Calculated properties

Q: What does BLYP give for a two-dimensional (2D) nanosheet of In5GaSe6?
A: The calculated Eg (direct) is 1.859 eV.

Task: estimate the PET-OMAD-S (machine-learned potential) result for ordered Hf0.5Zr0.5C (space group R-3m) ([1-100]–[0001] shear strain: +1.5%).
Answer: strain energy per atom 1.504 meV per atom and shearing stress (τ) 2.615 GPa

Q: What does PBEsol give for In3Ga2AlP6 (space group Cm) (uniaxial strain ∥ [100]: -1%)?
A: The cell volume per atom is 22.6 Å^3/atom.

Task: estimate the GFN1-xTB (tight binding) result for W3SnSSe7 (space group P3m1) (-1.6% equibiaxial strain in (0001)) (remark: doubtful: it relaxed to a cell whose proportions differ from the given one's by over 8%).
Answer: cell volume per atom 18.7 Å^3/atom

Q: What does r2SCAN+SOC give for ordered PtGe0.5Si0.5 (space group Pmn2_1)?
A: The Fermi-level density of states is 0.218 states/eV per atom.

Q: What does PBEsol give for TiN (uniaxial strain ∥ [110]: -0.5%)?
A: The calculated bandgap is 0.00 eV.
Experiment gives unstrained TiN (rock-salt (B1), Fm-3m) a band gap of 0 eV (a metal, no gap).

Task: estimate the PBEsol result for a two-dimensional (2D) nanosheet of MoO3 (strained +2.25% along both in-plane axes).
Answer: hole conductivity effective mass (directional harmonic mean) 1.241 mₑ, strain energy per atom 7.403 meV per atom and mean normal membrane stress (tension positive) 3.239 N/m

Q: What does PBE give for ordered Ba0.5Sr0.5O (space group R-3m) ([0001]–[11-20] shear strain: +1.5%)?
A: The calculated Eg (direct) is 2.503 eV.

Q: What does PET-OMat-S (machine-learned potential) give for Pt2Ni2SiGe3 (space group Pm) (remark: without LO-TO splitting)?
A: The highest-frequency Γ mode without LO–TO splitting is 406 cm^-1.

Q: What does PBEsol give for RbAgCl2 (space group P-3m1)?
A: The C44 is 6.94 GPa.

Q: What does PBE give for Fe5Co3PtNi (space group Amm2) (-1% equibiaxial strain in (001))?
A: The magnetic moment is 1.87 μ_B/atom.

Task: estimate the LDA result for CaNi4O8 (space group R-3m) (-2.4% equibiaxial strain in (0001)).
Answer: magnetic moment 0.13 μ_B/atom

Q: What does PBE give for C15 CaAl2 (space group Fd-3m)?
A: The lowest q = 0 optical phonon frequency ν_opt (minus sign if imaginary) is 176.1 cm^-1.

Q: What does r2SCAN give for BaAlSi (space group P-6m2) (-1.5% equibiaxial strain in (0001))?
A: The average DOS within approximately ±0.2 eV of the Fermi level is 0.464 states/eV per atom, the Fermi velocity averaged over the Fermi surface is 4.908 10⁵ m/s, the strain energy per atom is 5.997 meV per atom and the average in-plane normal stress (+ tensile, − compressive) is -2.315 GPa.

Q: What does PBEsol give for LuYAl2O6 (space group P4/mmm) (at 6 GPa)?
A: The length of lattice vector a is 3.642 Å, the lattice parameter c is 7.284 Å, the calculated density is 7.111 g/cc, the average distance from each atom to its closest neighbor is 1.970 Å, the shortest O nearest-neighbour distance is 1.815 Å and the longest O–X distance (X = first-shell neighbor) is 1.827 Å.

Q: What does PBE+D3(BJ) give for BiVSe4 (space group P-6m2)?
A: The magnetic moment is 0.16 μ_B/atom.